Calculated properties

We ran r2SCAN on HSE06 geometries on a Ga–Y defect pair (Ga(Al)–Y(Al)) in wurtzite aluminum nitride (P6_3mc) (charge +1, spin 1/2, about C1 symmetry, nucleus: Al with 4 N at 1.85 to 1.95 Å, 1.95 Å from the atom with the most spin) and found that its quadrupole coupling eQVzz/h of ²⁷Al is 10.2 MHz and its net spin on the atom (in its Voronoi cell) is -0.003 electrons.